Q: What does revPBE+D3(BJ) give for neutral Cuᵢ in Ga₇P₄As₂Sb (P1) (28-atom cell, from the pure elements) (remark: doubtful: it includes the strain energy of another functional's geometry)?
A: The defect formation enthalpy ΔH_f is 2.18 eV.

Task: estimate the PET-MAD-S 1.6 (machine-learned potential) result for neutral V_Pb in PbCdSe₂ (R3̄m) (28-atom cell, from the pure elements).
Answer: defect formation enthalpy ΔH_f 1.89 eV

Task: estimate the PET-OMat-S (machine-learned potential) result for a neutral Se vacancy (next to 3 W) in a sheet of NbW2S3Se3 (27-atom cell, from the pure elements).
Answer: defect formation enthalpy ΔH_f 3.08 eV

Task: estimate the MACE-MPA-0 (machine-learned potential) result for a neutral Cs-on-I antisite in CsI (Fm-3m) (32-atom cell, Cs-rich).
Answer: defect formation enthalpy ΔH_f 0.83 eV

Q: What does MACE-MPA-0 (machine-learned potential) give for neutral Oᵢ in tetragonal ZrO₂ (48-atom cell, O-rich)?
A: The defect formation enthalpy ΔH_f is 0.80 eV.

Task: estimate the PBE+D3(BJ) result for a neutral Pt vacancy (site 4 of 5) in Pt5S4Se6 (P1) (30-atom cell, from the pure elements).
Answer: defect formation enthalpy ΔH_f 2.90 eV

Q: What does r2SCAN meta-GGA give for neutral V_Zr in HfZrC₂ (P4/mmm) (32-atom cell, from the pure elements)?
A: The defect formation enthalpy ΔH_f is 9.44 eV.

Task: estimate the rev-vdW-DF2 result for a neutral F interstitial in WZrSb2Cl2 (P-6m2) (24-atom cell, from the pure elements).
Answer: defect formation enthalpy ΔH_f -2.63 eV

Task: estimate the LAK result for a neutral Ge vacancy (next to 1 Pb and 3 Si) in PbSiGe2 (P3m1) (32-atom cell, from the pure elements) (remark: doubtful: it includes the strain energy of another functional's geometry).
Answer: defect formation enthalpy ΔH_f 0.37 eV

Q: What does DFT (PBEsol) give for neutral V_Ti (site 2 of 3) in HfTi₅N₆ (C2/m) (24-atom cell, from the pure elements)?
A: The defect formation enthalpy ΔH_f is 3.99 eV.

Q: What does rev-vdW-DF2 give for neutral V_Te (3-fold site) in SnSb₂Te₄ (R3̄m) (28-atom cell, from the pure elements)?
A: The defect formation enthalpy ΔH_f is 1.65 eV.

Q: What does PBE+D3(BJ) give for neutral S_Te in WMoS₃Te (Imm2) (24-atom cell, from the pure elements)?
A: The defect formation enthalpy ΔH_f is -1.42 eV.